optB88-vdW//rev-vdW-DF2 predicts that the reaction HCOOH* → CHOH* + O* on Ru(0001) precovered with 1.9 chd per nm² (1.59 nm² cell, chd: 1,3-cyclohexadiene) (remark: the same calculation in rev-vdW-DF2 missed its lab check on clean surfaces' barriers) has an activation barrier from the adsorbed reactant of 0.75 eV. HSE06+D3(BJ) gives an interstitial O atom close to the interface of amorphous HfO<sub>2</sub> with single-layer WS<sub>2</sub> (0.1 Å into the monolayer WS2 from interface 1, bonded to 1 S at charge 0, bonded to 1 H + 1 Hf at charge -2) (remark: one site in one model; a metastable level; this method missed its lab check; includes rebonding) a vertical level above valence band of monolayer WS2 (charge -1 to 0) of 1.45 eV, a relaxation energy after the vertical transition (charge -1 to 0) of 0.49 eV and a mass-weighted displacement ΔQ between the charge states (0/-1) of 4.3 amu^½ Å. HSE06-D3(BJ)//r²SCAN+rVV10 gives the etch step HF(g) → F (on 1 La) + H (on 1 O) (HF splitting its H-F bond, starting over La and O) on bare hexagonal La2O3(0001) (1.20 nm² cell) a calculated gap of the thin slab with its surface states (before the step) of 5.38 eV, a highest occupied level of the slab (before the step, relative to vacuum) of -6.45 eV, a lowest unoccupied level of the slab (before the step, relative to vacuum) of -1.07 eV and a calculated gap of the thin slab with its surface states (with the products adsorbed) of 5.36 eV. transition-state theory with Eckart tunneling on PW6B95-D3(BJ)//ωB97X-D3(BJ) gives Pt(CH<sub>3</sub>O)F<sub>5</sub> + CH<sub>3</sub>OH → Pt(CH<sub>3</sub>O)<sub>2</sub>F<sub>4</sub> + HF (gas-phase protonolysis) (remark: the same calculation in ωB97M-V missed its lab check on rates; a species has a lower, rearranged form; one step's saddle wasn't found in DFT; overstated, as the saddle lies below the reactants; strong spin-orbit coupling is left out) a log10 of the rate constant in cm³ molecule⁻¹ s⁻¹ (100 °C, high-pressure limit) of -14.1, a log10 of the rate constant in cm³ molecule⁻¹ s⁻¹ (200 °C, high-pressure limit) of -14.1, a log10 of the rate constant in cm³ molecule⁻¹ s⁻¹ (300 °C, high-pressure limit) of -14.0 and a log10 of the rate constant in cm³ molecule⁻¹ s⁻¹ (400 °C, high-pressure limit) of -13.9. HSE06//r²SCAN+rVV10 predicts that the reaction HBr(g) → HBr(surface, split or whole) on initially clean m-WO<sub>3</sub>(001) with an adsorbed HBr density of 1.8 × 10¹⁴ cm⁻² (1.08 nm^2 surface supercell) (remark: not checked against measurements) has a mean reaction energy (from zero up to this coverage) of -0.47 eV and a mean reaction energy (from 0.9 per nm² up to this coverage) of -0.65 eV. HSE gives a boron–silicon defect pair (B<sub>Si</sub>–Si<sub>Hf</sub>) in hafnon (HfSiO<sub>4</sub>) (global-minimum configuration found for each charge state) (remark: the pair may not be bound; not checked against measurements) a change in formation energy at a hydrostatic volume change of -1.5% (charge -3, Fermi level at the valence band top) of 116 meV, a change in formation energy at a hydrostatic volume change of +1.5% (charge -3, Fermi level at the valence band top) of -148 meV, a change in formation energy at -2% biaxial strain in the (001) plane (charge -3, Fermi level at the valence band top) of 166 meV, a change in formation energy at +2% biaxial strain in the (001) plane (charge -3, Fermi level at the valence band top) of -364 meV, a change in formation energy at -1% strain under uniaxial stress along [100] in the most favourable orientation (charge -3, Fermi level at the valence band top) of 46 meV and a change in formation energy at +1% strain under uniaxial stress along [100] in the most favourable orientation (charge -3, Fermi level at the valence band top) of -79 meV. HSE06 on r²SCAN geometries gives an O atom (bonded to 4 In; 3.93 Å from the defect) at interstitial H (charge +1; as a hydroxyl; nearest metals In at 2.4 Å, In at 2.6 Å, In at 2.6 Å, In at 2.8 Å and In at 2.9 Å) in amorphous In-Ga oxide (In:Ga = 3:1) (remark: such values missed their lab check; a learned potential made the glass) a quadrupole coupling C_Q of ¹⁷O of -2.89 MHz. PBEsol on rescaled r²SCAN geometries predicts that a free-standing 2.29 nm thick (110) film of PtAl<sub>2</sub> (Fm-3m) (number of atomic layers N = 11) has a density of states at the Fermi level of 0.410 states/(eV atom). r²SCAN gives an N vacancy with added 2 F near the interface of pseudomorphic Al0.25Ga0.75N on GaN(0001) (interface 1 (Al<sub>0.25</sub>Ga<sub>0.75</sub>N on Ga-polar GaN(0001)), 1.6 Å into the GaN) (remark: one site in one model; not checked against measurements) a binding energy (positive if bound) relative to 2 free F atoms (charge +1 before and after) of 8.70 eV, a binding energy (positive if bound) relative to 2 free F atoms (Fermi level at the VBM of GaN) of 8.70 eV, a binding energy (positive if bound) relative to 2 free F atoms (Fermi level at mid-gap of GaN) of 8.70 eV and a binding energy (positive if bound) relative to 2 free F atoms (Fermi level at the CBM of GaN) of 8.70 eV. HSE06-D3(BJ)//r²SCAN+rVV10 gives the ligand transfer F* + SiHCl(CH3)2 → Cl* + SiHF(CH3)2, which hands Cl to a top Al atom (originally bonded to 6 F) on six-coordinate site of α-AlF<sub>3</sub>(01-12) (1.92 nm^2 surface supercell) (remark: not checked against measurements) an energy of the most strongly bound state found (relative to the separated reactants) of -1.62 eV and a reaction energy (from the most strongly bound state found to the separated products) of 1.57 eV. HSE predicts that a calcium–nitrogen defect pair (Ca<sub>Zr</sub>–N<sub>O</sub>) in baddeleyite (ZrO<sub>2</sub>) (global-minimum configuration found for each charge state) (remark: not checked against measurements) has a change in formation energy at a hydrostatic volume change of -1.5% (charge +3, Fermi level at the valence band top) of 310 meV, a change in formation energy at a hydrostatic volume change of +1.5% (charge +3, Fermi level at the valence band top) of -337 meV, a change in formation energy at -2% biaxial strain in the (001) plane (charge +3, Fermi level at the valence band top) of 62 meV, a change in formation energy at +2% biaxial strain in the (001) plane (charge +3, Fermi level at the valence band top) of -413 meV, a change in formation energy at -1% strain under uniaxial stress along [100] (charge +3, Fermi level at the valence band top) of 81 meV and a change in formation energy at +1% strain under uniaxial stress along [100] (charge +3, Fermi level at the valence band top) of -92 meV. RPBE//rev-vdW-DF2 gives the reaction Ti(HBr)NBr* → TiNBr* + HBr* on N/Ti-terminated TiN(100) (remark: freeing the products takes more than this barrier; a reactant or product has no intact minimum) an activation barrier from the adsorbed reactant of 0.20 eV.